optPBE-vdW run on simple cubic Po, (311) surface plane, 8.0 Å thick film finished: electronic density of states near the Fermi level (within about 0.2 eV) = 0.380 states/eV per atom
rMS-RPBEl run on Cu3 Pt1 Zn1 (C2/m, No. 12), (001) surface plane, 16.5 Å thick film finished: electronic density of states near the Fermi level (within about 0.2 eV) = 0.352 states/eV per atom
HSE06 run on NbRhNi (Amm2), (100) surface, 17.3 Å film finished: electronic density of states near the Fermi level (within about 0.2 eV) = 0.404 states/eV per atom
r2SCAN run on HfTi3Ga2 (Pmc21), (110) surface, 9.5 Å film finished: electronic density of states near the Fermi level (within about 0.2 eV) = 1.074 states/eV per atom
r²SCAN+SOC run on Hf1 P2 Y1 (R-3m, No. 166), (11-20) surface plane, 5.7 Å thick film finished: electronic density of states near the Fermi level (within about 0.2 eV) = 0.360 states/eV per atom
r2SCAN run on Cu4 Sc1 Zr3 (P4/mmm, No. 123), (110) surface plane, 4.5 Å thick film finished: electronic density of states near the Fermi level (within about 0.2 eV) = 1.067 states/eV per atom
PBEsol run on Au1 Ta4 (Fmmm, No. 69) finished: electronic density of states near the Fermi level (within about 0.2 eV) = 0.972 states/eV per atom, arithmetic mean of the Voigt and Reuss shear moduli = 49.56 GPa, aggregate Young's modulus Y (VRH) = 137.7 GPa, Poisson's ratio νH in the Hill approximation = 0.389, vL (polycrystal) = 3.952 km s⁻¹, transverse sound velocity vt of the polycrystalline aggregate = 1.682 km s⁻¹
r2SCAN run on Au3 Lu1, (100)-oriented film, about 7 Å thick, with palladium in place of the outermost gold finished: electronic density of states near the Fermi level (within about 0.2 eV) = 0.369 states/eV per atom
LDA run on Al4 Ga2 La1 (Cmmm, No. 65), (100) surface plane, 6.3 Å thick film (remark: doubtful) finished: electronic density of states near the Fermi level (within about 0.2 eV) = 0.532 states/eV per atom
LDA run on ordered In0.8Ga0.2Te0.6Se0.4 (R3m, No. 160), (010) surface plane, 6.3 Å thick film finished: electronic density of states near the Fermi level (within about 0.2 eV) = 0.218 states/eV per atom
HSE06+D3(BJ) run on Ag1 Br1 Cl1 (Cm, No. 8) finished: electronic density of states near the Fermi level (within about 0.2 eV) = 0.617 states/eV per atom, Fermi-surface average of vF = 3.846 10⁵ m/s
r²SCAN+rVV10 run on As2 Ni4 Yb1 (P42/mnm, No. 136), (001) surface plane, 7.4 Å thick film finished: electronic density of states near the Fermi level (within about 0.2 eV) = 1.371 states/eV per atom
PBEsol run on HfNi4P2 (P42/mnm), (001) surface, 8.8 Å film finished: electronic density of states near the Fermi level (within about 0.2 eV) = 0.738 states/eV per atom
r2SCAN run on Ba1 Ca1 Zn1 (C2/m, No. 12), (010) surface plane, 4.4 Å thick film finished: electronic density of states near the Fermi level (within about 0.2 eV) = 1.363 states/eV per atom
HSE06 run on Ba2 Zn1, (110)-oriented film, about 12 Å thick, with calcium in place of the outermost barium finished: electronic density of states near the Fermi level (within about 0.2 eV) = 0.754 states/eV per atom
AM05 run on In1 Pd2 Rh1 Sn2 Y3 (Amm2, No. 38), (110) surface plane, 5.3 Å thick film finished: electronic density of states near the Fermi level (within about 0.2 eV) = 0.800 states/eV per atom
r2SCAN run on Ag1 Hf1 Nb1 (P4/nmm, No. 129), (001) surface plane, 9.6 Å thick film finished: electronic density of states near the Fermi level (within about 0.2 eV) = 1.351 states/eV per atom
PBEsol run on Fe1 P1 Re1 (Pnma, No. 62), (010) surface plane, 7.5 Å thick film finished: electronic density of states near the Fermi level (within about 0.2 eV) = 0.883 states/eV per atom, spin polarisation near the Fermi level = -18.37 %, largest atomic spin magnetic moment = 1.598 μB
OFR2 run on Ca2 In1 Ir2 (P4/mbm, No. 127) finished: electronic density of states near the Fermi level (within about 0.2 eV) = 0.291 states/eV per atom
PBEsol run on Ag1 Au1 Pd1 Sn1 (P3m1, No. 156), (11-20) surface plane, 4.6 Å thick film (remark: doubtful) finished: electronic density of states near the Fermi level (within about 0.2 eV) = 0.427 states/eV per atom
r²SCAN+rVV10 run on Cu2 La4 O1 (I4/mmm, No. 139), (100) surface plane, 4.9 Å thick film finished: electronic density of states near the Fermi level (within about 0.2 eV) = 1.176 states/eV per atom
PBEsol run on As4 Sc5 Se1 (I4/m, No. 87), (110) surface plane, 18.1 Å thick film finished: electronic density of states near the Fermi level (within about 0.2 eV) = 0.238 states/eV per atom
r2SCAN run on Hf3 Rh2 Ta1 (P4/mmm, No. 123), (110) surface plane, 4.6 Å thick film finished: electronic density of states near the Fermi level (within about 0.2 eV) = 0.794 states/eV per atom
PBEsol run on Al5 Co1 (P-3m1, No. 164), (10-10) surface plane, 7.3 Å thick film finished: electronic density of states near the Fermi level (within about 0.2 eV) = 0.643 states/eV per atom, largest atomic spin magnetic moment = 0.552 μB
LDA run on Mg4 Sn3 (Immm, No. 71), (110) surface plane, 7.9 Å thick film (remark: doubtful) finished: electronic density of states near the Fermi level (within about 0.2 eV) = 0.533 states/eV per atom
HSE06 run on NbRh (P21/m), (010) surface, 9.1 Å film finished: electronic density of states near the Fermi level (within about 0.2 eV) = 0.815 states/eV per atom
r2SCAN run on NbMo6 (R-3m), (10-11) surface, 7.6 Å film finished: electronic density of states near the Fermi level (within about 0.2 eV) = 0.907 states/eV per atom
PBEsol run on Au5 Cu4 Ge1 (P4/mmm, No. 123), (101) surface plane, 12.2 Å thick film finished: electronic density of states near the Fermi level (within about 0.2 eV) = 0.284 states/eV per atom
HSE06 run on Au8 Cu1 Ge2 (C2/m, No. 12), (010) surface plane, 5.3 Å thick film finished: electronic density of states near the Fermi level (within about 0.2 eV) = 0.224 states/eV per atom
optB88-vdW run on N1 Ni3 (P6322, No. 182) finished: electronic density of states near the Fermi level (within about 0.2 eV) = 0.605 states/eV per atom
PBEsol run on Ag2In, (001) film, about 12 Å thick ({0001} on the underlying hexagonal axes) finished: electronic density of states near the Fermi level (within about 0.2 eV) = 0.288 states/eV per atom
r2SCAN run on O3 Re1 (P6/mmm, No. 191), (10-10) surface plane, 9.3 Å thick film finished: electronic density of states near the Fermi level (within about 0.2 eV) = 0.292 states/eV per atom